First-principles data

SevenNet-0 (machine-learned potential) gives GaAl₃S₄Te₂ [Cm, No. 8] an enthalpy of formation of -0.76 eV atom⁻¹.
LDA gives IrRuPt2O8 [Immm] an electronic density of states near the Fermi level (within about 0.4 eV) of 0.563 states/eV per atom, a spin polarization near the Fermi level of 1.59 % and a maximum atom-resolved spin moment of 0.143 μB.
r²SCAN gives Ga₃InNAs₃ [Pm, No. 6] (biaxially strained by +2% in the (010) plane) an electronic density of states near the Fermi level (within about 0.2 eV) of 0.045 states/eV per atom, an energy relative to the unstrained structure of 9.070 meV atom⁻¹ and a mean in-plane normal stress in the tension-positive convention of 3.401 GPa.
PBEsol predicts that Cd₄Mg₂SeS₃Te₂ [P1, No. 1] has a shear sound speed (polycrystalline) of 1.819 km s⁻¹ and a θ_D^el of 201.8 K.
LDA gives Sc₂La₄O₉ [P3̄m1, No. 164] (at the lattice parameters of La₄Y₂O₉) a calculated electronic band gap of 2.86 eV.
HSE06 gives SnO2 [P3221] a calculated smallest direct gap of 3.353 eV. When SnO2 (P42/mnm) is measured, the band gap is 3.6 eV (0 K).
sX-LDA predicts that SnSiSSe3 [P3m1] has a calculated electronic band gap of 0.64 eV.
r²SCAN gives B1 HfN an incompressibility of 292 GPa. Measurements on it find a bulk modulus of 260 GPa.